Simulation summary

MgZn3O4 (P3m1), -1.2% biaxial strain in the (0001) plane | rigid-ion Morse (force field) | atomic volume 11.6 A^3/atom
PtGe3Se3Te (P4/mmm, no. 123), -2% [110] uniaxial strain | DFT-LDA | calculated band gap 0.00 eV